Calculated properties

- Mn3Te4 in Fd-3m, transition: Curie: r²SCAN fit to orders, Monte Carlo (remark: from a doubtful fit) Curie temperature from exchange parameters fitted to energies of magnetic configurations 496 K
- CaGe2Bi2 in P-3: r²SCAN net magnetic moment μ 0.00 μ_B/atom
- La$_{2}$Mg$_{3}$N$_{4}$ in R$\bar{3}$m: r²SCAN cell volume per atom 15.3 Å3/atom
- Cu$_{2}$O$_{5}$Ru in P2$_{1}$: r²SCAN cell volume per atom 10.6 Å3/atom